Calculated properties

At the HSE06 on r²SCAN geometries level, an O atom (bonded to 3 In; 3.77 Å from the defect) at an O vacancy with one H 2.8 Å away (charge -1; as H on metal; the missing O was bonded to 4 In; the metals nearest to the vacant site are In at 1.8 Å, In at 2.1 Å, In at 2.1 Å, In at 2.6 Å and In at 3.7 Å) in amorphous In2O3 (remark: such values missed their lab check; a learned potential made the glass; it may ionize in a larger cell; metals trap two of the electrons, and in HSE06 such forms are almost never as stable as charge +1) shows an electric quadrupole coupling constant C_Q of the O-17 nucleus of 4.55 MHz.

At the r²SCAN on r²SCAN+rVV10 geometries level, a surface Ta atom (bonded to 10 Ta, and to N of the adsorbate; 0.4 Å above the adsorbate-free surface's top heavy atom) beside intact adsorbed SiMe3(NHSiMe3) on clean (110) surface of tantalum (coverage 0.81 per nm²) shows a Q_Bader of Ta (ground state) of 0.19 e and a Ta Bader charge (core-hole state, incl. hole charge) of -0.49 e.

According to r²SCAN+rVV10//rev-vdW-DF2, MoO2I2(a) → MoO2I(a) + I(a) on the Mo(321) surface with a preadsorbed oxygen density of 10.8 atoms/nm² (1.11 nm² cell) (remark: the same calculation in rev-vdW-DF2 missed its lab check on clean surfaces' barriers; the layer rearranges into a higher form than its reference, and a lower one may exist) has a transition-state level on the energy profile, with the gas-phase reactant as zero of -3.58 eV and an E_TS(covered) − E_TS(clean), both relative to the gas phase of 4.06 eV.

According to BEEF-vdW on rev-vdW-DF2 geometries, an ordered monolayer of the carboxylic acid C8H8O2 (R-COOH → RCOO* + ½ H2, R = benzyl) on bare Au(111) (4.58 molecules per nm², 2 per cell) (remark: this kind of calculation missed its lab check; such changes were mostly too negative; without the herringbone reconstruction) has a ΔWF upon coating of -0.36 eV.

At the r²SCAN+rVV10 level, the band of the bend of OH bonded to two Hf (the highest in wavenumber of 6 such; one mode per cell) on amorphous HfO2 surface with 6.7 OH groups per nm² (1.2 nm² cell) (remark: such values missed their lab check in r2SCAN+rVV10; one small patch, and a learned potential made the glass) shows a ν̃_harm of 1318 cm^-1 and a harmonic freq. (deuterated, H → D) of 955 cm^-1.

According to LAK on r²SCAN geometries, an O atom (bonded to 1 In and 2 Zn; 1.86 Å from the defect) at an O vacancy holding two H (charge +2; as one H on metal and a hydroxyl; the missing O was bonded to 4 Zn; nearest metals Zn at 1.9 Å, Zn at 1.9 Å, Zn at 2.1 Å, Zn at 3.2 Å and Zn at 3.4 Å) in amorphous ternary oxide containing indium and zinc in a mole ratio of 1 to 3 (remark: such values missed their lab check; a learned potential made the glass) has an electric quadrupole coupling constant C_Q of the O-17 nucleus of 3.96 MHz.

At the B3LYP-D4/C-PCM with no outer waters level, the aqueous [Cu(C6H8N3O2)(H2O)4]⁺ ion (octahedral, doublet, ligand bound by 1 amine N and 1 ring N, protonated at ring N; ligand, in any protonation state: L-histidinate) shows a d(Cu–N_ring) of 1.978 angstrom, a Cu–N(amine) bond length of 2.034 angstrom, a length of the shortest Cu–OH₂ bond of 2.076 angstrom and a maximum Cu–O(water) bond length of 2.432 angstrom.

According to HSE06 on r²SCAN geometries, an O atom (bonded to 3 In; to 3 In and 1 Zn without the defect; 2.61 Å from the defect) at an O vacancy holding two H (charge +2; as one H on metal and a hydroxyl; the missing O was bonded to 4 In; nearest metals In at 2.1 Å, In at 2.3 Å, In at 2.3 Å, In at 2.7 Å and Zn at 3.7 Å) in amorphous ternary oxide containing indium and zinc in a mole ratio of 2 to 1 (remark: such values missed their lab check; a learned potential made the glass) has an electric quadrupole coupling constant C_Q of the O-17 nucleus of 4.95 MHz.

According to r²SCAN+rVV10, a bilayer of α-In2Se3-type In2Te3 (fourfold side down) sliding from AbBcA BaAcB to AbBcA CbBaC stacking (sites lettered from the bottom, anions in capitals) (remark: not checked against measurements; rough, as the gap is nearly or fully closed; a layer's own planes slip at some shifts, so it may keep its form only by symmetry; a change to the β form may be easier than sliding) has a sliding barrier (out of AbBcA CbBaC stacking) of 24.89 meV per unit cell, a sliding barrier per area (out of AbBcA CbBaC stacking) of 1.537 meV/Å² and a sliding barrier (out of AbBcA BaAcB stacking) of 24.32 meV per unit cell.

According to HSE06 on r²SCAN geometries, an O atom (bonded to 1 In, 1 Ga and 1 Zn; 3.15 Å from the defect) at an O vacancy (charge 0; the missing O was bonded to 2 In, 1 Ga and 1 Zn; nearest metals In at 1.8 Å, Zn at 1.9 Å, In at 2.3 Å, Zn at 3.2 Å and Ga at 3.2 Å) in amorphous In-Ga-Zn oxide (In:Ga:Zn = 1:3:2) (remark: such values missed their lab check; a learned potential made the glass; includes a lasting rearrangement of the glass) has an electric quadrupole coupling constant C_Q of the O-17 nucleus of 4.04 MHz.

According to DFT-r2SCAN, substitutional Ni on the In site at the P-core 30° Shockley partial in InP (space group F-43m) (Burgers vector 1/6⟨112⟩, line along ⟨110⟩, glide plane (111), core structure: glide set, with its core atoms paired along the line, one defect per 16.7 Å of line) has a nearest-neighbor distance of Ni in bulk, q = -1 of 2.32 angstrom, a Lowdin charge of Ni, bulk defect in charge state -1 of 0.86 e and a Hirshfeld-projected atomic moment of nickel in the bulk for defect charge -1 of 1.29 μ_B.

At the r²SCAN+rVV10//rev-vdW-DF2 level, the reaction Co(CO)3(NO)* → Co(CO)3* + NO* on Al/Co-terminated CoAl(110) precovered with 4.4 H per nm² (0.91 nm² cell) (remark: the same calculation in rev-vdW-DF2 missed its lab check on clean surfaces' barriers; the program warned about an electronic state; the slab's lower magnetic state isn't used) shows an E_TS − E_IS, with the adsorbed reactant as initial state of 1.02 eV and a transition-state level on the energy profile, with the gas-phase reactant as zero of -2.40 eV.

According to PBEsol on HSE06 geometries, the titanium-calcium pair (Ti_{Al}–Ca_{Al}) in AlN (charge -1, spin 1/2, about Cs symmetry, nucleus: Al with 4 N at 1.86 to 1.90 Å, 3.12 Å from the atom with the most spin, mean of 2 alike) (remark: the isotropic part lacks core polarization) has an a_iso(²⁷Al) of 9.08 MHz and a ²⁷Al anisotropic hyperfine constant b (A∥ = a + 2b) of 1.14 MHz.

According to r²SCAN+rVV10, single In atom on suspended pristine single-layer 1H-MoS2, 6% biaxial tension applied (at the transition state for passing through) has a deformation energy, E_def, of the 2D sheet of 4.26 eV.

According to HSE06 (relaxed in HSE06), the Cl_O defect in amorphous Ga2O3 (at an O site originally bonded to Ga at 1.81 Å, Ga at 1.89 Å, Ga at 1.90 Å) (remark: a learned potential made the glass; not checked against measurements; one site in one model; one of its charges may have a lower form; the ion has left its site, so it's more like an interstitial near a neutral vacancy; includes a lasting rearrangement of the glass) has a (+1/-1) CTL below the CBM of 0.24 eV.

According to r²SCAN-D4//rev-vdW-DF2, solid Ni(C9H21Si2)2 (C9H21Si2 has SMILES C[Si](C)(C)C=C[CH-][Si](C)(C)C) (molecular crystal, space group P-1) (remark: the same calculation in rev-vdW-DF2 missed its lab check on differences between like compounds; melting and decomposition are ignored; this method overstates metal-organics' vapor pressures, on average over tenfold) has a vapour pressure at 25 °C expressed as log₁₀(p/Pa) of -1.3, a vapour pressure at 100 °C expressed as log₁₀(p/Pa) of 2.4, a vapour pressure at 150 °C expressed as log₁₀(p/Pa) of 4.2, a vapour pressure at 200 °C expressed as log₁₀(p/Pa) of 5.5 and a temperature at which the vapour pressure of the solid reaches 1 Torr of 366 K.